First-principles data

With ωB97M-V//ωB97X-D3(BJ), we obtain for gaseous SiCpH2 (name: (cyclopentadienyl)dihydridosilicon) a Si 3p weight in the excess-electron MO of the relaxed anion of 65 %, a Si 3s weight in the excess-electron MO of the relaxed anion of 22 %, a H 1s weight in the excess-electron MO of the relaxed anion of 7 %, a C 2p weight in the excess-electron MO of the relaxed anion of 5 % and an rms radius of the added electron's orbital at the anion equilibrium geometry of 1.8 Å.